Computed values

Mg6ZrO8 (Fm-3m) was studied in DFT-PBEsol, where its lowest optical phonon at the zone centre (negative if imaginary) equals 158.8 cm⁻¹, its mean electronic relative permittivity equals 3.395, its mean lattice thermal conductivity at 300 K equals 8.514 W/(m K), its mean lattice thermal conductivity at 300 K with a single isotope of each element equals 8.626 W/(m K), its long-wavelength refractive index (mean over directions) equals 1.843 and its birefringence (extraordinary less ordinary index) equals 0.000.
monoclinic Cu₂Ge₄Sb₅As (No. 8) was studied in r2SCAN+SOC, where its volume equals 26.7 Å³/atom.
Pb4MgTeSe4 (I4/m) was studied in GFN1-xTB (tight binding), where its elastic constant C44 equals 14.59 GPa, its Poisson's ratio (Hill average) equals 0.286, its longitudinal speed of sound in a polycrystal equals 3.880 km/s, its transverse speed of sound in a polycrystal equals 2.125 km/s and its elastic Debye temperature equals 240.2 K.
Within DFT-HSE06, cubic Ba₂RuAlO₆ (No. 225) (remark: not the ground state) is found to have a lowest optical phonon at the zone centre (negative if imaginary) of 141.1 cm⁻¹.
triclinic CuAgCd₂Ga₂Se₆ (No. 1) was studied in PET-MAD-S 1.6 (machine-learned potential), where its volume equals 25.1 Å³/atom.
trigonal Hf₂TaC₃ (No. 164) was studied in DFT-HSE06, where its density of states within about 0.2 eV of the Fermi level equals 0.181 states/eV per atom, its shear modulus (Hill average) equals 225.4 GPa, its Young's modulus (Hill average) equals 533.9 GPa, its elastic constant C11 equals 576.1 GPa, its elastic constant C12 equals 128.8 GPa and its elastic constant C13 equals 140.7 GPa.
trigonal CaRuNiO₆ (No. 149) was studied in DFT-HSE06, where its formation energy equals -1.22 eV/atom.
Within DFT-PBEsol, trigonal Li₂BaSrSb₂ (No. 164) (same cell size and shape as Li₂BaCaSb₂) is found to have a lowest optical phonon at the zone centre (negative if imaginary) of 68.53 cm⁻¹.